{"compound": "Si(110), with one H on each top Si atom", "system": "etch step (*Si)Si(OH)3 + H2O(g) → *SiH + Si(OH)4(g) (H2O breaking the last Si-Si back bond; once the site has reacted with 2 H2O), 1.25 nm² cell", "method": "rev-vdW-DF2//r²SCAN+rVV10", "remark": "not checked against measurements; may include the relief of strain in an etched pit", "reaction energy (from the separated reactants to the separated products) [eV]": -2.32, "reaction energy (from the separated reactants to the adsorbed products, before desorption) [eV]": -2.69, "desorption energy of the gaseous product [eV]": 0.37}
{"compound": "reaction Ir(MeCp)(chd)* → Ir(cyclo[C(CH2)CHCHCHCH])(chd)* + H* on Ir(100)", "system": "chd: 1,3-cyclohexadiene", "method": "optB88-vdW//rev-vdW-DF2", "remark": "this method puts whole depositions too far uphill; an adsorbate's ring lies on the surface, and has nearly left its metal", "reaction energy (each species adsorbed separately) [eV]": -1.29}